We ran r2SCAN on orthorhombic LaAu3Ga3 (space group Pmmn) and found that its plasma frequency is 4.40 eV, its rms Fermi velocity is 6.99 ×10⁵ m/s, its resistivity times mean free path is 19.1 ×10⁻¹⁶ Ω m², its lowest plasma frequency is 3.96 eV, its highest plasma frequency is 4.97 eV and its resistivity times mean free path along best axis is 15.5 ×10⁻¹⁶ Ω m².
We ran r2SCAN on orthorhombic La2RhPtIn4 (space group Amm2) and found that its plasma frequency is 3.23 eV, its rms Fermi velocity is 4.11 ×10⁵ m/s, its resistivity times mean free path is 21.3 ×10⁻¹⁶ Ω m², its lowest plasma frequency is 3.01 eV, its highest plasma frequency is 3.43 eV and its resistivity times mean free path along best axis is 20.0 ×10⁻¹⁶ Ω m².
We ran r2SCAN on orthorhombic W2MnB2 (space group Immm) and found that its plasma frequency is 4.97 eV, its rms Fermi velocity is 4.61 ×10⁵ m/s, its resistivity times mean free path is 9.87 ×10⁻¹⁶ Ω m², its lowest plasma frequency is 4.74 eV, its highest plasma frequency is 5.19 eV and its resistivity times mean free path along best axis is 9.21 ×10⁻¹⁶ Ω m².
We ran r2SCAN on hexagonal Ti2PdPtAl2 (space group P-6m2) and found that its plasma frequency is 3.05 eV, its rms Fermi velocity is 3.53 ×10⁵ m/s, its resistivity times mean free path is 19.9 ×10⁻¹⁶ Ω m², its lowest plasma frequency is 2.33 eV, its highest plasma frequency is 3.35 eV and its resistivity times mean free path along best axis is 17.0 ×10⁻¹⁶ Ω m².
When TiMo2B2 (space group P4/mbm) is calculated with r2SCAN, the plasma frequency is 2.98 eV, the rms Fermi velocity is 4.26 ×10⁵ m/s, the resistivity times mean free path is 24.6 ×10⁻¹⁶ Ω m², the lowest plasma frequency is 2.84 eV, the highest plasma frequency is 3.25 eV and the resistivity times mean free path along best axis is 22.1 ×10⁻¹⁶ Ω m².
We ran r2SCAN on tetragonal Ni6AlSi (space group P4/mmm) and found that its plasma frequency is 2.86 eV, its rms Fermi velocity is 2.17 ×10⁵ m/s, its resistivity times mean free path is 15.5 ×10⁻¹⁶ Ω m², its lowest plasma frequency is 2.81 eV, its highest plasma frequency is 2.89 eV and its resistivity times mean free path along best axis is 15.3 ×10⁻¹⁶ Ω m².
We ran r2SCAN on monoclinic Sr2AgAu6Al (space group C2/m) and found that its plasma frequency is 4.00 eV, its rms Fermi velocity is 6.78 ×10⁵ m/s, its resistivity times mean free path is 21.7 ×10⁻¹⁶ Ω m², its lowest plasma frequency is 3.21 eV, its highest plasma frequency is 4.56 eV and its resistivity times mean free path along best axis is 17.3 ×10⁻¹⁶ Ω m².
When Zr2B (space group R3m) is calculated with r2SCAN, the plasma frequency is 3.22 eV, the rms Fermi velocity is 3.40 ×10⁵ m/s, the resistivity times mean free path is 17.9 ×10⁻¹⁶ Ω m², the lowest plasma frequency is 1.70 eV, the highest plasma frequency is 3.76 eV and the resistivity times mean free path along best axis is 13.6 ×10⁻¹⁶ Ω m².
We ran r2SCAN on orthorhombic Au7Zn2Al2 (space group Imm2) and found that its plasma frequency is 6.67 eV, its rms Fermi velocity is 10.9 ×10⁵ m/s, its resistivity times mean free path is 12.6 ×10⁻¹⁶ Ω m², its lowest plasma frequency is 5.72 eV, its highest plasma frequency is 7.51 eV and its resistivity times mean free path along best axis is 10.6 ×10⁻¹⁶ Ω m².
When tetragonal La2MgIr3Si4 (space group P-4m2) is calculated with r2SCAN, the plasma frequency is 3.69 eV, the rms Fermi velocity is 4.20 ×10⁵ m/s, the resistivity times mean free path is 16.5 ×10⁻¹⁶ Ω m², the lowest plasma frequency is 2.00 eV, the highest plasma frequency is 4.30 eV and the resistivity times mean free path along best axis is 12.6 ×10⁻¹⁶ Ω m².
When Y6PdAs2Se3 (space group C2/m) is calculated with r2SCAN, the plasma frequency is 2.44 eV, the rms Fermi velocity is 3.36 ×10⁵ m/s, the resistivity times mean free path is 30.4 ×10⁻¹⁶ Ω m², the lowest plasma frequency is 1.92 eV, the highest plasma frequency is 2.83 eV and the resistivity times mean free path along best axis is 25.4 ×10⁻¹⁶ Ω m².
We ran r2SCAN on tetragonal Ca2Ir4Ga3Sn (space group P-4m2) and found that its plasma frequency is 4.15 eV, its rms Fermi velocity is 5.67 ×10⁵ m/s, its resistivity times mean free path is 16.6 ×10⁻¹⁶ Ω m², its lowest plasma frequency is 2.90 eV, its highest plasma frequency is 4.65 eV and its resistivity times mean free path along best axis is 13.2 ×10⁻¹⁶ Ω m².
We ran r2SCAN+rVV10 on triclinic BaAg2AuBr8 (space group P-1) and found that its plasma frequency is 1.56 eV, its rms Fermi velocity is 3.09 ×10⁵ m/s, its resistivity times mean free path is 67.5 ×10⁻¹⁶ Ω m², its lowest plasma frequency is 0.08 eV, its highest plasma frequency is 2.69 eV and its resistivity times mean free path along best axis is 22.6 ×10⁻¹⁶ Ω m².
When orthorhombic Y2RhGe3 (space group Pmm2) is calculated with r2SCAN, the plasma frequency is 3.55 eV, the rms Fermi velocity is 4.60 ×10⁵ m/s, the resistivity times mean free path is 20.1 ×10⁻¹⁶ Ω m², the lowest plasma frequency is 2.84 eV, the highest plasma frequency is 4.06 eV and the resistivity times mean free path along best axis is 16.6 ×10⁻¹⁶ Ω m².
We ran r2SCAN on rhombohedral YAu4Ga2Al (space group R-3m) and found that its plasma frequency is 5.50 eV, its rms Fermi velocity is 8.09 ×10⁵ m/s, its resistivity times mean free path is 13.9 ×10⁻¹⁶ Ω m², its lowest plasma frequency is 4.60 eV, its highest plasma frequency is 5.90 eV and its resistivity times mean free path along best axis is 12.5 ×10⁻¹⁶ Ω m².
We ran r2SCAN on tetragonal Ca2Zn4In3Ga (space group P-4m2) and found that its plasma frequency is 6.01 eV, its rms Fermi velocity is 9.18 ×10⁵ m/s, its resistivity times mean free path is 12.9 ×10⁻¹⁶ Ω m², its lowest plasma frequency is 5.35 eV, its highest plasma frequency is 6.32 eV and its resistivity times mean free path along best axis is 11.8 ×10⁻¹⁶ Ω m².